r2SCAN meta-GGA run on Ca3Ni4Ga4 in I-43m, (211)-oriented surface, terminated by Ga over 2 Ga and, on the other side, terminated by CaNiGa over 2 Ni finished: mean surface energy = 1.29 J/m², mean tensile surface stress averaged over directions = 0.9 N/m
r2SCAN meta-GGA run on AgCr2S4 in Fd-3m, (110)-oriented surface, terminated by AgCrS2 over S and, on the other side, terminated by S over Cr finished: mean surface energy = 0.78 J/m², mean tensile surface stress averaged over directions = 0.7 N/m
r2SCAN meta-GGA run on CaMg4Ag in Pmma, (100)-oriented surface, terminated by half a plane of Mg over Mg and Mg and, on the other side, terminated by half a plane of Mg over CaMgAg finished: mean surface energy = 0.84 J/m², mean tensile surface stress averaged over directions = 0.3 N/m
r2SCAN meta-GGA run on TiSi2O6 in C2/c, (100)-oriented surface, terminated by 2 O over Si and, on the other side, terminated by O over Ti finished: mean surface energy = 0.70 J/m², filled surface states above valence top = 0.39 eV, mean tensile surface stress averaged over directions = 0.2 N/m